Calculated properties

Calculations on Cu2FeInTe4 (I-4, #82) with r²SCAN+rVV10 yield a bandgap pressure coefficient αP of -20.3 meV/GPa, a calculated bandgap volume deformation potential αV of 1.12 eV, a normalized volume derivative of the magnetic moment, (V/M)(dM/dV) of 0.24 and a bulk modulus (K) of 55.1 GPa.

With r2SCAN, we obtain for Ba2La2ZnW2O12 (R-3, #148) an E_form of -2.98 eV per atom.

Calculations on UAsSe4 (P2/m) with r²SCAN+rVV10 yield an electron effective mass m* (in-plane) of 3.2 mₑ, an electron density-of-states effective mass of 6.4 mₑ, a conduction band effective density of states Nc at 300 K of 4e+20 cm⁻³, an energy difference from the first conduction band to the next with the same spin of 0.09 eV, a mh* of 0.98 mₑ and a mh* (∥ layers) of 0.75 mₑ.

With r2SCAN, we obtain for MgMnNi4 (F-43m) an absorption cross section per unit volume of a small sphere in water from 400 to 700 nm of 19 μm²/μm³ and an absorption cross section per unit volume of a small sphere in water from 700 to 1350 nm of 4.2 μm²/μm³.